Calculated properties

Task: estimate the DFT (r2SCAN) result for orthorhombic MgTi3Ir2NiIn2 (Amm2).
Answer: Debye temperature from elastic constants 333.4 K

Task: estimate the r2SCAN+rVV10 result for orthorhombic IrCuC4 (Cmmm).
Answer: ΔHf 2.11 eV per atom

Task: estimate the hybrid DFT (HSE06) result for tetragonal InNi2Al (P4/mmm) (remark: without LO-TO splitting).
Answer: maximum zone-center phonon frequency (no LO-TO splitting) 306 cm^-1

Task: estimate the hybrid DFT (HSE06) result for orthorhombic VGeO4 (Pmmm) (remark: doubtful: it includes the strain energy of another functional's geometry).
Answer: energy relative to the ordered I41md structure 29.07 meV per atom

Q: What does DFT (r2SCAN) give for stannite copper cadmium tin selenide (uniaxial strain ∥ [100]: -3%, transverse dimensions constant)?
A: The theoretical band gap is 0.00 eV.
In experiments on unstrained Cu2CdSnSe4 (I-42m), the band gap is 0.9 eV.

Task: estimate the mBEEF result for rhombohedral CdHgS2 (R3m) (+1.5% (10-10) biaxial strain, out-of-plane dimension fixed).
Answer: elastic strain energy 3.638 meV per atom and average in-plane stress (σxx + σyy)/2 (tensile > 0) 1.768 GPa

Q: What does DFT (r2SCAN) give for orthorhombic diindium selenide (Pnnm)?
A: The volume per atom is 28.5 Å³ per atom.

Task: estimate the DFT (PBEsol) result for tetragonal Nb4TaC5 (I4/m) (remark: without LO-TO splitting).
Answer: maximum zone-center phonon frequency (no LO-TO splitting) 628 cm^-1

Task: estimate the DFT (PBEsol) result for tetragonal SbVO4 (I41/a) (remark: doubtful: two programs disagree under PBEsol).
Answer: extinction coefficient k at 589 nm 0.836

Task: estimate the HSE06+D3(BJ) result for Hf3ZrS8 (R-3m).
Answer: theoretical Eg (direct) 1.649 eV

Task: estimate the hybrid DFT (HSE06) result for Ba2RuFeO6 (Fm-3m) (-1.5% uniaxial strain along [111]).
Answer: theoretical band gap 1.37 eV

Task: estimate the DFT (PBEsol) result for tetragonal Cs2InCl5 (P4/mmm).
Answer: isotropic shear modulus μ (Hill approximation) 6.32 GPa, E_Hill 16.11 GPa, second-order elastic constant C11 20.17 GPa, second-order elastic constant C12 2.07 GPa and second-order elastic constant C13 6.39 GPa

Task: estimate the MACE-MPA-0 (machine-learned potential) result for orthorhombic Zr4N (Cmce) (remark: without LO-TO splitting).
Answer: maximum zone-center phonon frequency (no LO-TO splitting) 486 cm^-1

Task: estimate the GAM result for orthorhombic ZrFeCo (Imma).
Answer: density of states N(E) averaged over approximately EF ± 0.2 eV 1.081 states/eV per atom, electron spin polarization in an energy window around EF -27.24 % and largest local spin magnetic moment μ_spin 2.499 μB

Q: What does PET-MAD-S 1.6+D3(BJ) (machine-learned potential) give for trigonal HgBe3S3Te (P3m1)?
A: The volume per atom is 18.7 Å³ per atom.

Q: What does DFT (PBEsol) give for monoclinic AuSnAs (C2)?
A: The theoretical band gap is 0.00 eV.

Task: estimate the mBJ result for monoclinic Ba2LaNbO6 (C2/m).
Answer: theoretical band gap 4.04 eV

Q: What does DFT (r2SCAN) give for cubic NiPt3Si8 (Pm-3m) (biaxial ε∥ = +2.4%, (110) plane) (remark: doubtful)?
A: The real refractive index (589 nm) is 3.428 and the extinction coefficient k at 589 nm is 1.815.

Task: estimate the DD-PBE0 result for rhombohedral RbScSSe (R3m).
Answer: theoretical band gap 2.56 eV

Task: estimate the DFT (r2SCAN) result for tetragonal Mn5SeTe4 (I-4m2) (remark: not the ground state).
Answer: ΔHf -0.61 eV per atom

Task: estimate the SevenNet-l3i5 (machine-learned potential) result for Y6Cu2ZnAg3 (I4mm).
Answer: isotropic shear modulus μ (Hill approximation) 19.72 GPa, E_Hill 53.75 GPa, second-order elastic constant C11 97.30 GPa, second-order elastic constant C12 41.84 GPa, second-order elastic constant C13 54.24 GPa and second-order elastic constant C33 91.16 GPa

Q: What does DFT (PBEsol) give for rhombohedral Ru2AgSn4 (R-3m)?
A: The ΔHf is -0.02 eV per atom.

Q: What does PET-OMat-S (machine-learned potential) give for monoclinic Ca4SbBr5 (C2/m) (uniaxial strain ε = +3% along [010])?
A: The volume per atom is 35.2 Å³ per atom.

Q: What does DFT (PBEsol) give for orthorhombic Pt2Al (Pmma) (biaxial ε∥ = -3%, (100) plane)?
A: The theoretical band gap is 0.00 eV.